Formula  Space group  Case  Method  Remark  Result  lab value
zinc silicate  I-42m, No. 121  (101) face, t_film = 4.0 Å  HSE06+BSE  -  lowest direct exciton binding energy 2.250 eV; photon energy of the first optically allowed exciton resonance 2.671 eV  -
AsBa4  Pm-3m, No. 221  -  HISS  -  density of electronic states g(E) within roughly 0.4 eV on either side of the Fermi level 0.860 states/eV per atom; G_VRH 10.57 GPa; E_VRH 26.33 GPa; elastic tensor component C11 37.37 GPa; elastic tensor component C12 7.18 GPa; elastic tensor component C44 8.30 GPa  -
RhTa4  I4/m, No. 87  -  DFT (r2SCAN)  -  a 7.176 Å; cell length c 3.316 Å; density ρ 16.08 g cm⁻³; average distance from each atom to its closest neighbor 2.799 Å; smallest interatomic separation 2.799 Å  -
Cd3Hg3S2Te4  Pm  Cl substituting for Te (site 2 of 4), 1 in 8  DFT-PBEsol  -  energy of substitution -0.35 eV  -
AuBi3Cu5Sn3  P3m1, No. 156  neutral Au self-interstitial, 36-atom host supercell, chemical potentials taken from the elemental phases  MACE-MPA-0 (machine-learned potential)  -  energy of formation -0.16 eV  -
NbS3Se5W3  Pm, No. 6  As substituting for S (site 2 of 3), sublattice concentration 1/6  mTASK  -  density of electronic states g(E) within roughly 0.4 eV on either side of the Fermi level 0.325 states/eV per atom  -
MgScCu2  P63/mmc  (10-10) surface, 3.8 Å film  DFT (r2SCAN)  -  vacuum work function 3.38 eV  -
CaMgO8Sc4  R3m, No. 160  Bi substituting for Ca, sublattice concentration 1/4  DFT (LDA)  doubtful: it includes the strain energy of another functional's geometry  energy of substitution 7.38 eV  -
BaMg2LaCo  P4/mmm  neutral La-on-Mg antisite, 30-atom cell  DFT (r2SCAN)  -  density of electronic states g(E) within roughly 0.4 eV on either side of the Fermi level 0.692 states/eV per atom  -
PbS2Sn  P4/mmm, No. 123  -  LDA (VWN)  -  theoretical energy band gap 0.00 eV  PbS2Sn (Pnma): optical gap 1.05 eV
CoMo2Ni2Si4  P-3m1, No. 164  (11-20) face, t_film = 7.5 Å  DFT (r2SCAN)  -  vacuum work function 4.43 eV  -
As2Ga3InP2  P-4m2, No. 115  -  hybrid DFT (HSE06)  -  theoretical widest DOS gap near the Fermi level EF 1.519 eV; theoretical energy gap between occupied and unoccupied states 1.519 eV  -
CuAl7  P4/mmm  Co substituting for Cu, 1 in 4  DFT-PBEsol  doubtful  energy of substitution -0.61 eV  -
AlN2Sc3  P6_3/mmc, No. 194  -  hybrid DFT (HSE06)  -  density of electronic states g(E) within roughly 0.4 eV on either side of the Fermi level 0.261 states/eV per atom  -
CHf2N3Ta2  P-3m1, No. 164  -  AM05  doubtful: it includes the strain energy of another functional's geometry  ΔEf -1.51 eV/atom  -
Bi2HgSn  R-3m, No. 166  (11-20) face, t_film = 4.4 Å  DFT (r2SCAN)  -  density of electronic states g(E) within roughly 0.2 eV on either side of the Fermi level 0.149 states/eV per atom  -
HfTe4Ti  P-3m1, No. 164  neutral Te vacancy (site 1 of 4), 36-atom host supercell, chemical potentials taken from the elemental phases  SevenNet-0 (machine-learned potential)  doubtful: it includes the strain energy of another functional's geometry  energy of formation 1.46 eV  -
AgF6Fr2Ga  Fm-3m, No. 225  neutral Fr vacancy, 30 atoms/cell  DFT-PBEsol  -  net spin magnetic moment per cell 1 μB; maximum site-projected spin moment 0.221 μB  -
As2AuBa2Ni  P-6m2, No. 187  neutral Au self-interstitial, 24-atom host supercell, chemical potentials taken from the elemental phases  PET-OMat-S (machine-learned potential)  doubtful: a label or description may not fit the structure that was computed  energy of formation 0.31 eV  -
Ge4SSe3Sn4Te4  Cm, No. 8  -  rev-vdW-DF2  -  ΔEf -0.26 eV/atom  -
LaSc2Ga2  I4/mmm  neutral La vacancy, 25-atom cell  DFT (r2SCAN)  -  mean outward displacement of first-shell atoms from the defect site 0.026 Å; maximum displacement of a host atom from its unrelaxed position 0.070 Å  -
Zn2TiO4  P4322  V substituting for Ti, 1 in 4  PBEsol+U  -  net spin magnetic moment per cell 1 μB; maximum site-projected spin moment 0.994 μB  -
Ba2PdSr  Immm, No. 71  (010) face, t_film = 9.1 Å  r2SCAN+SOC  -  density of electronic states g(E) within roughly 0.2 eV on either side of the Fermi level 1.066 states/eV per atom  -
NiSi3Sr2  P-62m, No. 189  -  DFT (r2SCAN)  -  cell volume per atom 22.0 Å^3/atom  -